Computed values

Within revPBE+D3(BJ), a (110) slab of cubic lutetium dihydride (t_film = 7.1 Å) (remark: doubtful: it includes the strain energy of another functional's geometry) is found to have an E_surf of 1.73 J/m².
Within PBEsol, a (001) slab of CoIrGeSi (P21) (t_film = 14.1 Å) is found to have an E_surf of 1.66 J/m².
Within SevenNet-0 (machine-learned potential), a (0001) slab of tin dioxide (P3121) (t_film = 10.6 Å) is found to have an E_surf of 0.50 J/m².
Within PBE, a (11-20) slab of NiCdO2 (P3m1) (t_film = 6.5 Å) (remark: doubtful: it includes the strain energy of another functional's geometry) is found to have an E_surf of 0.59 J/m².
Within PBEsol, a (010) slab of In3AsSb2 (Imm2) (t_film = 6.8 Å) is found to have an E_surf of 0.49 J/m².
Within PET-OMat-S (machine-learned potential), a (100) slab of W5Ta (P2/m) (t_film = 8.2 Å) is found to have an E_surf of 3.66 J/m².
Within r2SCAN, a (11-20) slab of gallium(III) sulfide (R-3) (t_film = 6.2 Å) (remark: doubtful: the cells may differ in a second way, such as a distortion that only some of them made, so their differences needn't come from the stated change) is found to have an E_surf of 0.00 J/m².
Within CHGNet 0.3.0 (machine-learned potential), a (010) slab of PdLi2O2 (Immm) (t_film = 7.6 Å) is found to have an E_surf of 0.41 J/m².
Within LDA, a (0001) slab of Sn2Mo (P6222) (t_film = 4.9 Å) is found to have an E_surf of 1.36 J/m².
A (001) slab of stranskiite (Zn2CuAs2O8) (t_film = 18.8 Å) was studied in PBE+D3(BJ) (remark: doubtful: it includes the strain energy of another functional's geometry), where its E_surf equals 0.47 J/m².
A (11-20) slab of VGe2Sb (R3m) (t_film = 5.4 Å) was studied in PBEsol, where its E_surf equals 0.70 J/m².
Within PBE, a (110) slab of aluminum tantalate (C2/m) (t_film = 10.9 Å) is found to have an E_surf of 0.87 J/m².
Within PBEsol, the (100) surface of rutile VO2 (P42/mnm) (4.5 Å film) is found to have an E_surf of 0.84 J/m².
Within PBEsol, a (001) slab of MnP-type nickel monosilicide (t_film = 8.3 Å) is found to have an E_surf of 2.11 J/m².
A (110) slab of silver (t_film = 7.2 Å) was studied in LDA (remark: doubtful: it includes the strain energy of another functional's geometry), where its E_surf equals 1.38 J/m². Experiment gives Ag (Fm-3m) a mean surface energy of 1.14 J/m² (crystal-vapour).
Within PBE, a (11-20) slab of CuPt-ordered Ga2PAs (R3m) (t_film = 8.0 Å) is found to have an E_surf of 0.62 J/m².
Within EAM (force field), a (111) slab of copper (t_film = 22.7 Å) is found to have an E_surf of 1.18 J/m². Experimentally, Cu (Fm-3m) has a mean surface energy of 1.65 J/m².
A (110) slab of zircon-type scandium phosphate (t_film = 4.7 Å) was studied in PET-OMAD-S (machine-learned potential), where its E_surf equals 0.86 J/m².
A (11-20) slab of In3As2Sb (P3m1) (t_film = 8.8 Å) was studied in LDA (remark: doubtful: it includes the strain energy of another functional's geometry), where its E_surf equals 0.57 J/m².
A (0001) slab of SnNi3 (P63/mmc) (t_film = 4.2 Å) was studied in PBEsol, where its E_surf equals 1.63 J/m².
A (11-20) slab of lithium aluminum disulfide (P3m1) (t_film = 11.3 Å) was studied in PBEsol+D3 (remark: doubtful: it includes the strain energy of another functional's geometry), where its E_surf equals 0.55 J/m².
Within SevenNet-l3i5 (machine-learned potential), a (110) slab of cubic aluminum nitride (F-43m) (t_film = 6.2 Å) is found to have an E_surf of 2.23 J/m².
Within PBE, a (010) slab of rammelsbergite (nickel diarsenide) (t_film = 8.6 Å) is found to have an E_surf of 0.92 J/m².
Within LDA, a (001) slab of bromargyrite (silver bromide) (t_film = 8.8 Å) (remark: doubtful: it includes the strain energy of another functional's geometry) is found to have an E_surf of 0.34 J/m².
Within PBE, a (001) slab of arsenopyrite (iron arsenic sulfide) (t_film = 5.3 Å) (remark: doubtful) is found to have an E_surf of 0.94 J/m².
Within MACE-MPA-0 (machine-learned potential), a (110) slab of rock-salt tin arsenide (t_film = 6.1 Å) is found to have an E_surf of 0.51 J/m².
Within PBE, a (100) slab of hafnium titanate (C2/m) (t_film = 10.2 Å) is found to have an E_surf of 0.92 J/m².
The (11-20) surface of GeSb2Se4 (R-3m) (9.6 Å film) was studied in PET-OMAD-S (machine-learned potential) (remark: doubtful: the cell's symmetry or starting geometry may have kept it from a lower structure), where its E_surf equals 0.19 J/m².
A (001) slab of FeB-type titanium monosilicide (t_film = 7.4 Å) was studied in r2SCAN, where its E_surf equals 2.58 J/m².
A (001) slab of ZnHg2Be (P21) (t_film = 18.8 Å) was studied in PBE+D3(BJ) (remark: doubtful: it includes the strain energy of another functional's geometry), where its E_surf equals 0.91 J/m².
Within PET-OMat-S (machine-learned potential), a (001) slab of WTa2Si6 (C222) (t_film = 19.6 Å) is found to have an E_surf of 1.90 J/m².
Within PBE, a (100) slab of MnP-type nickel germanide (t_film = 8.1 Å) is found to have an E_surf of 1.68 J/m².